Simulation summary

1. bilayer of PtSSe (Se-Pt-S from the bottom) on PtSe₂ in AbC AcB stacking, stacking listed bottom to top, anions in uppercase, layers strained to a common in-plane lattice constant: optB86b-vdW (remark: not checked against measurements) absolute VBM position (referenced to the vacuum above) -5.978 eV, conduction-band minimum (CBM) measured from the upper-surface vacuum level -5.263 eV